Q: What does r2SCAN give for the (110) surface of CaPtZn3 [Cmcm] (10.3 Å film)?
A: The work function is 4.00 eV.

Task: estimate the PET-OMat-S (machine-learned potential) result for TaNbSn2S4Se4 [P-1] (remark: doubtful: it includes the strain energy of another functional's geometry).
Answer: energy of mixing from NbSnS2Se2 and TaSnS2Se2 in the C2/m structure -0.617 meV/atom

Task: estimate the PBEsol+U result for Sr2UCu2S5 [C2/m].
Answer: largest spin moment on one atom 1.872 μB

Q: What does HSE06 give for SrPdAuAs2 [P4/nmm] (remark: doubtful: it includes the strain energy of another functional's geometry)?
A: The energy of formation is -0.74 eV/atom.

Q: What does PBEsol give for the (010) face of monoclinic Pd-Au-Sn compound Pd4AuSn [C2/m] (7.9 Å film)?
A: The density of states within about 0.2 eV of the Fermi level is 0.558 states/eV per atom.

Q: What does PBEsol give for a neutral Ni antisite on the P site (Ni_P) in tetragonal ytterbium nickel phosphide (YbNi4P2) [P42/mnm] (28-atom cell)?
A: The density of states within about 0.4 eV of the Fermi level is 1.770 states/eV per atom.

Q: What does PBEsol give for Zn substituting for Ga (Zn_Ga) (site 2 of 2) in rhombohedral Ga2 In2 S3 Se3 [R3] (12.5% Zn)?
A: The computed gap between filled and empty levels is 0.000 eV.

Q: What does r²SCAN+D3(BJ) give for AlGa3TeS2Se [Cm]?
A: The mean electron mass is 0.39 m_e.

Task: estimate the r2SCAN result for the (100) face of orthorhombic Ge1 Ni4 Si3 [Pmn21] (8.3 Å film).
Answer: work function 4.84 eV

Task: estimate the PET-OMat-S (machine-learned potential) result for a neutral P antisite on the Ga site (P_Ga) (site 3 of 3) in monoclinic Al2 Ga3 N4 P1 [Cm] (30-atom cell, from the pure elements).
Answer: defect formation energy 2.37 eV

Task: estimate the HISS+SOC result for the (11-20) face of rhombohedral tantalum vanadium molybdenum carbide (TaVMoC2) [R3m] (6.0 Å film).
Answer: computed band gap 0.00 eV

Task: estimate the HSE06 result for Sn substituting for Te in Cu2CdGeTe4 [I-42m] (1 in 16) (remark: doubtful: it includes the strain energy of another functional's geometry).
Answer: substitution energy 2.10 eV

Experiment gives Al0.8Ga0.2Sb (alloy, F-43m) a band gap of 1.49 eV (300 K, cast ingot, p-type 8.6e17 to 2.8e18 cm-3, optical).
Q: What does B3LYP give for tetragonal gallium aluminum antimonide (GaAl4Sb5) [I-4]?
A: The computed widest gap near the Fermi level is 2.111 eV and the computed gap between filled and empty levels is 2.111 eV.

Task: estimate the PBEsol result for a neutral Sn vacancy in La10Sn3Sb3 [P-62m] (32-atom cell, from the pure elements).
Answer: defect formation energy 3.00 eV

Q: What does r2SCAN give for a neutral vacant C site (Va_C) (next to 3 Hf and 3 Mo) in triclinic hafnium molybdenum carbide (Hf2Mo2C3) [P-1] (35-atom cell, from the pure elements)?
A: The defect formation energy is 1.91 eV.

Q: What does PBEsol give for a neutral Sb antisite on the Bi site (Sb_Bi) (site 1 of 3) in monoclinic bismuth antimonide (Bi5Sb7) [Cm] (36-atom cell, Bi-rich)?
A: The defect formation energy is 0.02 eV.

Task: estimate the rev-vdW-DF2 result for Cu substituting for Ni (Cu_Ni) in hexagonal Ba-Ni-Al compound BaNi2Al9 [P6/mmm] (1 in 4).
Answer: density of states within about 0.4 eV of the Fermi level 0.372 states/eV per atom

Task: estimate the HSE06 result for a neutral vacant S site (Va_S) (site 2 of 2) in monoclinic Pb7 S4 Se3 [C2/m] (42-atom cell, from the pure elements).
Answer: defect formation energy 2.31 eV

Task: estimate the r²SCAN+SOC result for the (110) face of tetragonal palladium aluminum silicide (PdAl4Si) [I41/amd] (8.4 Å film) (remark: doubtful: it includes the strain energy of another functional's geometry).
Answer: surface energy 1.15 J/m2

Task: estimate the HSE06 result for Bi substituting for Te (Bi_Te) (site 2 of 3) in monoclinic indium mercury telluride (In4HgTe3) [P2/c] (1 in 12) (remark: doubtful: it includes the strain energy of another functional's geometry).
Answer: substitution energy 0.84 eV

Task: estimate the HSE06 result for Ag2GaAlO4 [I-4].
Answer: mean electron mass 0.32 m_e

Task: estimate the r2SCAN result for monoclinic Pb4 S1 Se3 [C2/m].
Answer: lattice constant a 14.37 Å, lattice constant b 4.332 Å, lattice constant c 7.503 Å, density 7.927 g/cm³, mean distance to the nearest neighbour 3.038 Å and β of the conventional cell 100.0 °

Task: estimate the HISS result for O substituting for B in Pd5Cu5B2 [F-43m] (1 in 4).
Answer: density of states within about 0.4 eV of the Fermi level 0.216 states/eV per atom

Q: What does PET-OMat-S (machine-learned potential) give for hexagonal Ti-In-Al compound Ti3In3Al2 [P-62m]?
A: The energy of formation is -0.18 eV/atom.

Q: What does r2SCAN give for rhombohedral magnesium cadmium zinc selenide (Mg2Cd4ZnSe7) [R3m]?
A: The lattice constant a is 4.249 Å and the lattice constant c is 73.08 Å.

Q: What does HSE06 give for CuInGa3 [P21/m]?
A: The computed band gap is 0.00 eV.

Task: estimate the r2SCAN result for a neutral Pb antisite on the Te site (Pb_Te) (next to 3 K, 1 Pb and 2 Zr) in monoclinic potassium lead zirconium telluride (K2PbZrTe4) [P2/m] (32-atom cell).
Answer: mean outward shift of the defect site's first shell of neighbours 0.075 Å and largest shift of a host atom 0.295 Å

Q: What does PBEsol give for the (100) face of tetragonal Y-Pd-Au-Ag compound YPdAuAg [I-4m2] (6.2 Å film)?
A: The surface energy is 1.33 J/m2.

As measured, YSi2 (phase not stated) has a band gap of 0 eV (metallic, no gap).
Q: What does r²SCAN+SOC give for YSi2 [P6/mmm]?
A: The computed band gap is 0.00 eV.

Q: What does PBEsol give for tetragonal Fe-Ni-Ga compound FeNi6Ga [P4/mmm]?
A: The density of states within about 0.4 eV of the Fermi level is 0.835 states/eV per atom, the spin polarisation near the Fermi level is -30.05 % and the largest spin moment on one atom is 2.794 μB.

Q: What does PBEsol give for the (111) face of cubic CdO (cadmium monoxide) [Pm-3n] (7.2 Å film)?
A: The ionization energy is 6.00 eV.

Task: estimate the HSE06 result for a neutral vacant Br site (Va_Br) (site 1 of 3) in orthorhombic CsGaBr4 (cesium tetrabromogallate) [Pnma] (24-atom cell).
Answer: computed widest gap near the Fermi level 1.655 eV, computed gap between filled and empty levels 1.586 eV, net spin moment of the cell 1 μB and largest spin moment on one atom 0.286 μB